Computed values

| formula | case | theory | remark | stable charge with the Fermi level at the VBM of monoclinic HfO2 [e] | stable charge with the Fermi level at the CBM of monoclinic HfO2 [e] |
|---|---|---|---|---|---|
| O vacancy with 2 La in place of 2 Hf beside it near the interface of monoclinic HfO2(001) on amorphous SiO2 | within monoclinic HfO2, 0.7 Å away from interface no. 1 | HSE06 | one site in one model; shallow levels aren't counted | 2 | -2 |